Calculated properties

Task: estimate the DFT-r2SCAN result for an extra Br atom in amorphous WSi2 (in one cell, at the most stable site, with nearby atoms W 2.55, W 2.59, Si 2.86, W 2.96 Å away, without zero-point energy) (remark: not checked against measurements; a site's energy may be too low, if the glass itself settled; a most stable site has a host atom moved to another place, and a lower one may have been missed; a learned potential made the glass).
Answer: E_sol (most stable site, per atom, vs. Br2 gas) 1.50 eV

Task: estimate the PBEsol on rescaled r2SCAN geometries result for an additional Cl atom in a-TaC (zero-point energy omitted, average of the model structures) (remark: not checked against measurements; the glass itself settled at a site, which makes this unsure; a cell of the glass isn't fully settled; a most stable site has a host atom moved to another place, and a lower one may have been missed; a site's energy may be too low, if the glass itself settled; a learned potential made the glass).
Answer: E_sol (most stable site, per atom, vs. Cl2 gas) -0.79 eV

Q: What does PBEsol on rescaled r2SCAN geometries give for an additional O atom in a-W50Si20N30 (one cell, most stable site, distances to neighboring W atoms 1.94, 1.96 and 2.01 Å, without ZPE correction) (remark: not checked against measurements; a learned potential made the glass)?
A: The ΔE_sol per atom from triplet O2(g) at the lowest-energy site is -3.01 eV.

Q: What does DFT-r2SCAN give for an additional He atom in a-TiN (zero-point energy omitted, average of the model structures) (remark: not checked against measurements; a learned potential made the glass)?
A: The minimum solution energy per He atom, referenced to gaseous He is 0.89 eV.